Calculated properties

Formula & Space group & Case & Functional & DOS within ~0.2 eV of E$_F$ [states/eV per atom] \\
\hline
As$_2$IrSc$_6$ & P-62m & (10-10) surface, 6.3 Å thick film & BEEF-vdW & 1.085 \\